When ZrV2Se4 (Cm) is calculated with r2SCAN and PBEsol+U (remark: signs depend on the cell's orientation), the piezoelectric charge constant (d$_{11}$) is 0.1 pC/N, the piezoelectric charge constant (d$_{12}$) is -1.4 pC/N, the piezoelectric charge constant (d$_{13}$) is 0.8 pC/N, the piezoelectric charge constant (d$_{15}$) is -3.7 pC/N, the piezoelectric charge constant (d$_{24}$) is -0.9 pC/N and the piezoelectric charge constant (d$_{26}$) is 2.5 pC/N. We ran r2SCAN and r2SCAN+rVV10 on Sn(PF$_{6}$)F (P1, triclinic) (remark: signs depend on the cell's orientation) and found that its linear electrooptic coefficient r11 (ionic term) is -5.82 pm/V, its linear electrooptic coefficient r31 (ionic term) is 3.78 pm/V, its linear electrooptic coefficient r13 (ionic term) is 1.04 pm/V, its linear electrooptic coefficient r53 (ionic term) is 0.81 pm/V, its linear electrooptic coefficient r51 (ionic term) is 0.82 pm/V and its linear electrooptic coefficient r33 (ionic term) is -0.69 pm/V. We ran r2SCAN+U and HSE06 on NiGeF6 (R-3) and found that its ε$_{∞}$ is 2.22, its ionic dielectric constant is 2.65, its real part of the refractive index is 1.49, its optical birefringence is 0.011, its R (below E$_{g}$) is 0.039 and its optical polarizability is 6.35 Å³ per formula unit. When KNaNdTaO5 (P4/nmm) is calculated with r2SCAN, the F$_{vib}$ including zero-point energy at 50 K is 57 meV/atom, the F$_{vib}$ including zero-point energy at 100 K is 54 meV/atom, the F$_{vib}$ including zero-point energy at 200 K is 42 meV/atom, the F$_{vib}$ including zero-point energy at 298 K is 21 meV/atom, the F$_{vib}$ including zero-point energy at 600 K is -81 meV/atom and the F$_{vib}$ including zero-point energy at 1000 K is -273 meV/atom. When Bi2O2Te (I4/mmm) is calculated with r2SCAN, the 1D u$_{rms}$(Bi) at 0 K is 0.036 Å, the 1D u$_{rms}$(O) at 0 K is 0.059 Å and the 1D u$_{rms}$(Te) at 0 K is 0.044 Å. We ran HSE06 with spin–orbit coupling on electrons in Ca4Mg[B4O6(OH)6](CO3)2 (C2/m) and found that its S (900 K, doping 1e+18 cm⁻³) is -674 uV/K, its S (900 K, doping 1e+19 cm⁻³) is -476 uV/K, its S (900 K, doping 1e+20 cm⁻³) is -278 uV/K and its S (900 K, doping 1e+21 cm⁻³) is -80 uV/K. When Sr2ZnUO6 (P21/c) is calculated with r2SCAN, the 1D u$_{rms}$(Sr) at 0 K is 0.042 Å, the 1D u$_{rms}$(Zn) at 0 K is 0.042 Å, the 1D u$_{rms}$(U) at 0 K is 0.026 Å and the 1D u$_{rms}$(O) at 0 K is 0.062 Å. When Sn3GeTe4 (R3m) is calculated with r2SCAN+rVV10, the sum of the elastic compliance constants s$_{11}$ and s$_{12}$ at 0 K is 16.7 1/TPa, the elastic compliance S$_{13}$ at 0 K is -10.5 1/TPa and the elastic compliance S$_{33}$ at 0 K is 36.6 1/TPa. When conduction electrons in Hg$_{3}$Te$_{2}$Cl$_{2}$ (I2$_{1}$3, cubic) is calculated with r2SCAN with spin–orbit coupling, the S (900 K, doping 1e+18 cm⁻³) is -660 uV/K, the S (900 K, doping 1e+19 cm⁻³) is -462 uV/K, the S (900 K, doping 1e+20 cm⁻³) is -268 uV/K and the S (900 K, doping 1e+21 cm⁻³) is -101 uV/K. When conduction electrons in barium copper hafnium sulfide (Ba$_{2}$Cu$_{2}$HfS$_{5}$) (C2/m, monoclinic) is calculated with HSE06 with spin–orbit coupling, the maximum PF/τ at 300 K is 4.9 ×10¹⁰ W/(m K² s), the maximum PF/τ at 600 K is 15 ×10¹⁰ W/(m K² s) and the maximum PF/τ at 900 K is 24 ×10¹⁰ W/(m K² s). When scandium gallium molybdenum oxide (ScGa$_{2}$MoO$_{6}$) (C2/c, monoclinic) (at 300 K) is calculated with r2SCAN+U, the frequency below which phonons contribute 50% of κ$_{L}$ in 100 nm grains is 97 cm⁻¹ and the frequency below which phonons contribute 90% of κ$_{L}$ in 100 nm grains is 243 cm⁻¹. We ran r2SCAN on wolframite indium orthotantalate and found that its electron-phonon contribution to the band gap temperature coefficient at 300 K (fixed lattice) is -0.67 meV/K, its band gap ZPR at fixed lattice parameters is -469 meV and its phonon-induced band gap shift at 300 K (fixed lattice, including zero-point motion) is -579 meV. We ran r2SCAN+rVV10 and r2SCAN on Ge$_{2}$S$_{3}$ (Pnma, orthorhombic) and found that its dimensionless Fröhlich hole–phonon coupling constant is 0.898, its hole polaron stabilization energy is 28 meV, its m* (hole polaron) is 0.75 m_0 and its effective LO phonon energy ħω_LO is 31 meV. We ran r2SCAN on NaBa2AgO4 (P4/mmm) and found that its F$_{vib}$ including zero-point energy at 50 K is 45 meV/atom, its F$_{vib}$ including zero-point energy at 100 K is 42 meV/atom, its F$_{vib}$ including zero-point energy at 200 K is 28 meV/atom, its F$_{vib}$ including zero-point energy at 298 K is 4 meV/atom, its F$_{vib}$ including zero-point energy at 600 K is -110 meV/atom and its F$_{vib}$ including zero-point energy at 1000 K is -319 meV/atom. We ran r2SCAN with spin–orbit coupling on barium calcium tin selenide (Ba$_{2}$CaSnSe$_{4}$) (P2/m, monoclinic) and found that its intrinsic S at T = 900 K (DOS scattering model) is -775 uV/K. We ran HSE06 with spin–orbit coupling on conduction electrons in zinc scandium rhodium oxide (ZnScRhO$_{4}$) (Imma, orthorhombic) and found that its S (600 K, doping 1e+18 cm⁻³) is -518 uV/K, its S (600 K, doping 1e+19 cm⁻³) is -322 uV/K, its S (600 K, doping 1e+20 cm⁻³) is -147 uV/K and its S (600 K, doping 1e+21 cm⁻³) is -88 uV/K.